Computed values

r2SCAN run on Ba2NiSi3 (space group P-62m) finished: atomic volume = 24.4 Å³ per atom